Computed values

According to hybrid DFT (HSE06), interstitial Si in rhombohedral YOF (R-3m) (remark: this charge state isn't settled) has a minimum Si–O interatomic distance in charge state -4 of 1.76 Å.